First-principles data

| crystal | symmetry | case | method | remark | result |
|---|---|---|---|---|---|
| TiMn₂Sb | Fm3̄m | - | r2SCAN meta-GGA | doubtful | D(E) averaged from about 0.4 eV below to about 0.4 eV above EF 0.635 states/eV per atom; spin polarization near EF -34.39 %; maximum site-projected spin moment 2.911 Bohr magnetons |
| TaNb₂Si₂ | P4/mbm | (100)-oriented surface, 13.4 Å thick | r2SCAN meta-GGA | - | D(E) averaged from about 0.2 eV below to about 0.2 eV above EF 0.508 states/eV per atom |
| Ir₆Te₁₅Se | P1̄ | far configuration | r2SCAN meta-GGA | - | D(E) averaged from about 0.4 eV below to about 0.4 eV above EF 0.313 states/eV per atom; energy change ΔE on forming the pair from isolated defects 0.017 eV |
| NiAg2CuO4 | P2/m | neutral Cu interstitial, 32-atom cell | r2SCAN meta-GGA | - | maximum host-atom displacement 1.135 Å |
| HfCo₆Si₆ | P6/mmm | Fe dopant on a Co site (Fe_Co), 5.56% Fe doping | r2SCAN meta-GGA | doubtful: the cells may differ in a second way, such as a distortion that only some of them made, so their differences needn't come from the stated change | unit-cell parameter a 4.842 Å; c-axis lattice parameter 7.496 Å; average nearest-neighbor distance at the 10-coordinate dopant site 2.421 Å; per-atom volume change ΔV/V0 0.162 % |
| LaRu₂SiAs | I4mm | (100)-oriented surface, 10.5 Å thick | SG4 | - | calculated Eg 0.00 eV |
| Y₅SbBi₄ | Immm | (100)-oriented surface, 8.8 Å thick | r2SCAN meta-GGA | - | D(E) averaged from about 0.2 eV below to about 0.2 eV above EF 0.131 states/eV per atom |
| TlCdF2Br | P4mm | - | DFT-LDA | - | orientationally averaged effective hole mass (harmonic average) 1.505 m₀ |
| L12 FePd₃ | - | (311)-oriented surface, 4.6 Å thick | r2SCAN meta-GGA | - | γ_surf 1.77 J m-2 |
| Y₂AsSb | - | film with its surfaces parallel to the (112̄0) planes, roughly 8 angstroms thick, using the ordered phase's crystallographic axes, outermost yttrium atoms replaced by lutetium | HSE06 hybrid DFT | - | EA 3.93 eV |
| KHBr₂ | P6₃/mmc | (112̄0)-oriented surface, 12.8 Å thick | HSE06 hybrid DFT | - | γ_surf 0.10 J m-2 |
| Mo6BiSe8 | R-3 | Ti substituting for Mo, 1 in 12 | r2SCAN meta-GGA | doubtful: the cells may differ in a second way, such as a distortion that only some of them made, so their differences needn't come from the stated change | D(E) averaged from about 0.4 eV below to about 0.4 eV above EF 0.319 states/eV per atom |
| Ba₅InSi₂ | Fmmm | Cd dopant on an In site (Cd_In), substituted fraction x = 1/4 | HSE06 hybrid DFT | - | D(E) averaged from about 0.4 eV below to about 0.4 eV above EF 0.634 states/eV per atom |
| Nb6MoRu | I4/mmm | - | HSE06 hybrid DFT | - | calculated Eg 0.00 eV |
| Cd3Zn2S5 | - | (100) film, about 8 Å thick ({110} on the underlying cubic axes), with O for the outermost S | r2SCAN meta-GGA | - | calculated min. direct gap 1.334 eV |
| TaNbV₂O₁₀ | P1 | neutral O vacancy (Vac_O) (site 1 of 10), 28-site supercell | SOGGA | - | total magnetic moment per cell 1.999 Bohr magnetons; maximum site-projected spin moment 0.896 Bohr magnetons |